First-principles data

Within RPBE//r2SCAN+rVV10, the etch step (*CH2)(*O)2SiF + HF(g) → (*CH2)(*O)SiF2 + *OH (HF breaking the Si-O back bond; CH2 in place of one of the site's O neighbours) on OH-terminated SiO2(101) (α-cristobalite, single silanols, 4.9 OH nm⁻²) (simulation box with 1.63 nm² in-plane area) (remark: r2SCAN+rVV10 missed its lab check on barriers) is found to have an Ea (from the adsorbed state) of 1.68 eV, a TS energy relative to isolated reactants of 1.26 eV and a reverse barrier of 0.80 eV. Within rev-vdW-DF2//r2SCAN+rVV10, the reaction H* + H* → H2(g) (recombinative desorption) at two bonded surface atoms (Si-H and C-H) on 4H-SiC (11-20) surface with all dangling bonds capped by H (slab model with a 1.07 nm² lateral cell) (remark: r2SCAN+rVV10 missed its lab check on barriers) is found to have a barrier height of 3.37 eV and a reverse activation energy from the adsorbed products of 0.60 eV. Within ωB97M-V//r2SCAN+rVV10, the reaction N-H* + AlEt3 → N-AlEt2* + C2H6 (first ligand exchange) on AlN(10-10), with one NH2 on each top Al and one H on each top N (0.93 nm² cell) (remark: r2SCAN+rVV10 missed its lab check on barriers) is found to have an Ea from the adsorbed state of 1.20 eV, an ETS relative to separated reactants of -0.46 eV and a reverse activation energy from the adsorbed products of 2.20 eV. The etch step (*Si)2(*SiCl)SiCl + HCl(g) → (*Si)2SiCl2 + *SiHCl (HCl breaking the Si-Si dimer bond; biaxially strained by -2%) on silicon (100) surface in the 2×1 reconstruction with one chlorine atom at each end of every dimer (simulation box with 1.14 nm² in-plane area) was studied in RPBE//r2SCAN+rVV10 (remark: r2SCAN+rVV10 missed its lab check on barriers), where its Ea (from the adsorbed state) equals 2.43 eV, its TS energy relative to isolated reactants equals 2.47 eV, its reverse barrier equals 1.36 eV and its ΔE‡_overall (maximum of Ej − Ei with state j after state i) equals 2.47 eV. Within r2SCAN+rVV10, the reaction Si2H6(g) + H* → SiH3* + SiH4(g) (exchange with a surface group; the molecule's Si atom gives one of its own H atoms to the leaving group, and takes the surface's) at a surface Si atom on H-covered Si0.5Ge0.5(001)-2×1, strained to the lattice of Si (−2.0%) (2.36 nm² cell) (remark: not checked against measurements; one random arrangement of the alloy) is found to have an Ea from the adsorbed state of 1.86 eV, an ETS relative to separated reactants of 1.51 eV, a reverse activation energy from the adsorbed products of 1.96 eV and an overall activation energy, largest rise from any state to a later one, with desorption included of 1.86 eV. The etch step SOCl2(g) → Cl (on 3 Mo) + SOCl (near the surface, with no covalent bond to it) (SOCl2 breaking its S-Cl bond) on monolayer MoS2, with one top S in 16 missing (1.40 nm² cell) was studied in RPBE//r2SCAN+rVV10 (remark: not checked against measurements; the path was followed in a higher electronic state), where its Ea (from the adsorbed state) equals 0.40 eV, its TS energy relative to isolated reactants equals 0.65 eV, its reverse barrier equals 0.58 eV and its ΔE‡_overall (maximum of Ej − Ei with state j after state i) equals 0.65 eV. The reaction O-H* + Hf(MeCp)2Me(OMe) → O-Hf(MeCp)2(OMe)* + CH4 (Hf(MeCp)2Me(OMe) = methoxo(methyl)bis(methylcyclopentadienyl)hafnium) on amorphous TiO2 with 4.1 OH per nm² (1.46 nm² cell) was studied in rev-vdW-DF2//r2SCAN+rVV10 (remark: r2SCAN+rVV10 missed its lab check on barriers; one patch of a glass that a learned potential made), where its activation barrier relative to the adsorbed state equals 0.41 eV and its ETS relative to the separated reactants equals -0.91 eV. Within r2SCAN+rVV10, the reaction SiMe3(NMe2) → SiMe3* + NMe2* (with further changes of bonds; SiMe3(NMe2) = (dimethylamino)trimethylsilane) on amorphous HfO2 film surface with an areal OH density of 6.7/nm² (1.19 nm² of surface per supercell) (remark: this method missed its lab check on barriers; one patch of a glass that a learned potential made) is found to have an activation barrier relative to the adsorbed state of 1.43 eV and an ETS relative to the separated reactants of 0.26 eV. Within optB88-vdW//r2SCAN+rVV10, the reaction O-H* + HfCl4 → O-HfCl3* + HCl on amorphous Al2O3 film surface with an areal OH density of 7.2/nm² (1.11 nm² of surface per supercell) (remark: r2SCAN+rVV10 missed its lab check on barriers; includes a surface proton's move; one patch of a glass that a learned potential made; other bonds change too; the saddle may be that of another motion; the slab has a lower form) is found to have an activation barrier relative to the adsorbed state of 0.85 eV. Within r2SCAN on r2SCAN+rVV10 geometries, the reaction Si-O + H2O → Si-OH + H-O of one molecule with one Si-O bond in F-doped silicon oxide (SiOF) with 7 at.% F (amorphous Si36F8O68 model) (bond with min. ETS among those tested) (remark: barely checked against measurements; the glass is a bond-switching model; probably about 0.2 eV too low, to judge by coupled cluster on molecules) is found to have an activation energy Ea from the lowest-energy pre-reaction state at the bond of 0.87 eV. Within HSE06-D3(BJ)//r2SCAN+rVV10, the etch step (*N)3Si(NH2) + HF(g) + H2O(g) → (*N)3SiF + H2O(g) + NH3(g) (HF replacing NH2, with H2O as the proton's relay) on amorphous Si3N4 with NH2 and NH surface densities of 4.3 and 4.3 nm⁻² (scission of the 1.73 Å bond at the Si with starting Si-N bonds of 1.73, 1.73, 1.79 and 1.79 Å, in-plane cell area 1.16 nm²) (remark: r2SCAN+rVV10 missed its lab check on barriers; a higher saddle may lie on the way; its edge-sharing tetrahedra may be unusually reactive; one patch of a glass that a learned potential made; one site of one small amorphous model; the saddle covers only a later part of the step; the surface is metastable, as it has a lower form) is found to have an Ea (from the adsorbed state) of 1.27 eV and a TS energy relative to isolated reactants of -0.42 eV. The reaction CH3* + H* → CH4(g) (recombinative desorption) at two top atoms that surface each other across a trough (Ga-CH3 and N-H) on otherwise clean (10-10)-oriented GaN surface (slab model with a 1.32 nm² lateral cell) was studied in r2SCAN+rVV10 (remark: this method missed its lab check on barriers), where its barrier height equals 1.51 eV and its reverse activation energy from the adsorbed products equals 0.67 eV. The reaction Si(nBu)(OH)3 → C4H11O3Si* + H* (by O-H scission; Si(nBu)(OH)3 = butyltrihydroxysilane) on bare copper(111) (0.88 nm² of surface per supercell) was studied in RPBE//r2SCAN+rVV10 (remark: r2SCAN+rVV10 missed its lab check on barriers; crowded by its periodic images), where its activation barrier relative to the adsorbed state equals 1.25 eV and its ETS relative to the separated reactants equals 1.78 eV. The reaction Si-N + NH3 → Si-NH2 + H-N of one molecule with one Si-N bond in SiOCN (amorphous, 11 at% H, model formula Si40O40N18C10H14) (bond with min. ETS among those tested) was studied in PBE0-D3(BJ) on r2SCAN+rVV10 geometries (remark: barely checked against measurements; the glass is a bond-switching model; probably about 0.2 eV too low, to judge by coupled cluster on molecules; includes the molecule's move from another atom, where it may react more easily), where its activation energy Ea from the lowest-energy pre-reaction state at the bond equals 0.73 eV. The reaction Si-O + NH3 → Si-NH2 + H-O of one molecule with one Si-O bond in amorphous-phase MgSiO3 (for cleavage of one typical 1.61 Å bond between the Si under attack (bound to 4 O) and the departing O (bound to 1 Si and 3 Mg, at 82°, 99° and 113° to that bond)) was studied in PBE0-D3(BJ) on r2SCAN+rVV10 geometries (remark: barely checked against measurements; a learned potential made the glass; other bonds change too; probably about 0.2 eV too low, to judge by coupled cluster on molecules; the search is unsure in glasses with a metal; includes the molecule's move from another atom, where it may react more easily; the attacked bond doesn't fully break), where its activation energy Ea from the lowest-energy pre-reaction state at the bond equals 1.64 eV. Within optB88-vdW//r2SCAN+rVV10, the reaction RuCpEt(CO)2 → C9H9O2Ru* + H* (by C-H scission; RuCpEt(CO)2 = dicarbonyl(cyclopentadienyl)(ethyl)ruthenium) on bare molybdenum(110) (1.12 nm² of surface per supercell) (remark: r2SCAN+rVV10 missed its lab check on barriers) is found to have an activation barrier relative to the adsorbed state of 0.30 eV and an ETS relative to the separated reactants of -3.39 eV. Within rev-vdW-DF2//r2SCAN+rVV10, the ligand transfer F* + GeCl4 → Cl* + GeFCl3, which hands Cl to a top Al atom (originally bonded to 5 F) on five-coordinate site of α-AlF3(01-12) (periodic surface cell, 1.92 nm² in area) (remark: r2SCAN+rVV10 missed its lab check on barriers; a lower path may exist) is found to have an Ea from the adsorbed state of 0.48 eV, a transition state energy with respect to the separated reactants of -0.06 eV and a reverse activation energy from the adsorbed products of 0.04 eV. The reaction O-H* + SiMe3(NMe2) → O-SiMe3* + HNMe2 (SiMe3(NMe2) = (dimethylamino)trimethylsilane) on native copper oxide modeled as Cu2O(100) with 5.6 bridging OH nm⁻² (1.43 nm² of surface per supercell) was studied in HSE06-D3(BJ)//r2SCAN+rVV10 (remark: r2SCAN+rVV10 missed its lab check on barriers), where its activation barrier relative to the adsorbed state equals 0.92 eV and its ETS relative to the separated reactants equals -0.13 eV. The reaction Me* + H* → CH4 (ligand's removal by adsorbed hydrogen; following CH4 → Me* + H*) on clean (111) surface of Ir (slab model with a 1.02 nm² lateral cell) was studied in RPBE//r2SCAN+rVV10 (remark: not checked against measurements), where its barrier height equals 0.62 eV and its reverse activation energy from the adsorbed products equals 0.96 eV. Within RPBE//r2SCAN+rVV10, the reaction SiH2Cl2(g) → SiHCl2* + H* (dissociative adsorption) at the two atoms of one dimer (bare Ge and bare Ge) on clean Ge(001)-(2×1) (slab model with a 2.56 nm² lateral cell) (remark: r2SCAN+rVV10 missed its lab check on barriers) is found to have an Ea from the adsorbed state of 0.58 eV, an ETS relative to separated reactants of 0.73 eV, a reverse barrier of 1.55 eV and an overall barrier height, largest energy difference between any state and a later, higher one of 0.73 eV. Within RPBE//r2SCAN+rVV10, the etch step NF3(g) → F (on 1 Re) + NF2 (on 1 Re) (NF3 breaking its N-F bond) on adsorbate-free Re(0001) (periodic surface cell, 1.05 nm² in area) (remark: not checked against measurements) is found to have an Ea from the adsorbed state of 0.01 eV, a transition state energy with respect to the separated reactants of 0.26 eV, a reverse barrier of 2.48 eV and a maximum energy climb along the reaction path, from any state to a later one of 0.26 eV. The reaction Hacac → acac* + H* (by O-H scission; Hacac = acetylacetone (enol)) on disordered RuO2 layer on Ru(0001), with 3.8 OH per nm² (a model of ruthenium's native oxide) (1.57 nm² cell) was studied in rev-vdW-DF2//r2SCAN+rVV10 (remark: r2SCAN+rVV10 missed its lab check on barriers; a lower path may exist; its electronic state is in doubt; one patch of a glass that a learned potential made), where its activation barrier relative to the adsorbed state equals 0.46 eV and its ETS relative to the separated reactants equals -0.52 eV.